Crystal & System & Functional & Remark & Result \\
\hline
wurtzite Al0.67Sc0.33N with substitutional Zn (2.08% of cations) and substitutional O (2.08% of anions) & zero external stress, single Al31Sc16ZnN47O SQS cell, lowest-lying free (unconstrained) switching path found, 48-f.u. cell & HSE06 on r2SCAN+rVV10 geometries & not checked against measurements & transition-state energy for polarization switching, relative to the initial polar state 57.3 meV per formula unit \\
wurtzite AlN with Li on 2.08% of the cation sites and Hf on 4.17% of the cation sites & stress-free, one quasi-random Al45Hf2LiN48 cell, lowest unconstrained path found for polarization reversal in 48 formula units & DFT-PBEsol & not checked against measurements & transition-state energy for polarization switching, relative to the initial polar state 79.0 meV per formula unit \\
HfO2 (polar orthorhombic Pca2₁) doped with Ca on 6.25% of the cation sublattice and charge-balanced by vacancies on 3.12% of O sites & Hf30Ca2O62 SQS (one configuration), (001) film strained biaxially by +2%, collective polarization reversal with role reversal of polar and spacer layers & DFT-PBEsol & not checked against measurements & transition-state energy for polarization switching, relative to the initial polar state 31.8 meV per formula unit; end-point energy difference of the switching path (final minus initial) at fixed dopant arrangement 31.2 meV per formula unit; spontaneous polarization P_s (half the switched charge along c) 38.9 μC cm⁻² \\
wz-AlN:Mg,Hf with 8.33% Mg and 8.33% Hf as percentages of all cation sites & (0001) film with ε_xx = ε_yy = -3% in the film plane, one Al40Mg4Hf4N48 SQS supercell, all dipoles reversed together via the layered hexagonal structure & DFT (r2SCAN) & not checked against measurements & transition-state energy for polarization switching, relative to the initial polar state 561.9 meV per formula unit; end-point energy difference of the switching path (final minus initial) at fixed dopant arrangement 6.7 meV per formula unit; spontaneous polarization P_s (half the switched charge along c) 140.4 μC cm⁻² \\
polar orthorhombic (Pca21) ZrO2 with N on 3.12% of the anion sites and F on 3.12% of the anion sites & unstressed, Zr32O60N2F2 simulation cell, polarization switching of 32 f.u. along the lowest unconstrained path identified & DFT (LDA) & not checked against measurements; its saddle is one of uniform reversal & transition-state energy for polarization switching, relative to the initial polar state 36.6 meV per formula unit \\
polar orthorhombic (Pca21) Hf0.5Zr0.5O2 with Ca on 6.25% of the cation sites and compensating vacancies on 3.12% of the O sites & (001) film at -2% biaxial strain, one quasi-random Hf15Zr15Ca2O62 cell, lowest unconstrained path found for polarization reversal in 32 formula units & DFT (LDA) & not checked against measurements; the path passes a structure below both polar states & transition-state energy for polarization switching, relative to the initial polar state 19.2 meV per formula unit \\
HfO2 (polar orthorhombic Pca2₁) doped with Sc on 6.25% of the cation sublattice and charge-balanced by vacancies on 1.56% of O sites & (001) thin film, in-plane biaxial strain -1%, one Hf30Sc2O63 quasirandom supercell, homogeneous ferroelectric switching along the Pbcm path in which O²⁻ penetrates the cation planes & DFT (LDA) & not checked against measurements & transition-state energy for polarization switching, relative to the initial polar state 156.5 meV per formula unit; end-point energy difference of the switching path (final minus initial) at fixed dopant arrangement 1.7 meV per formula unit; spontaneous polarization P_s (half the switched charge along c) 67.0 μC cm⁻² \\
polar orthorhombic (Pca21) ZrO2 with Ba on 3.12% of the cation sites and Mo on 3.12% of the cation sites & stress-free, one quasi-random Zr30BaMoO64 cell, lowest unconstrained path found for polarization reversal in 32 formula units & HSE06 on r2SCAN+rVV10 geometries & not checked against measurements & transition-state energy for polarization switching, relative to the initial polar state 6.1 meV per formula unit \\
ZrO2 (polar orthorhombic Pca2₁) doped with Ba on 6.25% of the cation sublattice and charge-balanced by vacancies on 3.12% of O sites & (001) thin film, in-plane biaxial strain -2%, one Zr30Ba2O62 quasirandom supercell, homogeneous ferroelectric switching along the Pbcm path in which O²⁻ penetrates the cation planes & HSE06 on r2SCAN+rVV10 geometries & not checked against measurements & transition-state energy for polarization switching, relative to the initial polar state 120.2 meV per formula unit \\
wurtzite AlN with Mg on 16.7% of the cation sites and Si on 16.7% of the cation sites & (0001) film at +3% biaxial strain, one quasi-random Al32Mg8Si8N48 cell, uniform polarization reversal through the layered hexagonal structure & DFT (r2SCAN) & not checked against measurements & transition-state energy for polarization switching, relative to the initial polar state 245.2 meV per formula unit; end-point energy difference of the switching path (final minus initial) at fixed dopant arrangement 1.3 meV per formula unit; spontaneous polarization P_s (half the switched charge along c) 120.5 μC cm⁻² \\
wz-AlN:Mg,Ti with 16.7% Mg and 16.7% Ti as percentages of all cation sites & (0001) film with ε_xx = ε_yy = -2% in the film plane, one Al32Mg8Ti8N48 SQS supercell, all dipoles reversed together via the layered hexagonal structure & HSE06 on r2SCAN+rVV10 geometries & not checked against measurements & transition-state energy for polarization switching, relative to the initial polar state 407.0 meV per formula unit \\
hafnium-doped wurtzite AlN (6.25% of the cation sites) with 2.08% compensating cation vacancies & (0001)-oriented film at -3% biaxial strain, single Al44Hf3N48 special quasirandom structure, lowest unconstrained polarization-switching path found for 48 formula units & DFT (LDA) & not checked against measurements & transition-state energy for polarization switching, relative to the initial polar state 86.4 meV per formula unit \\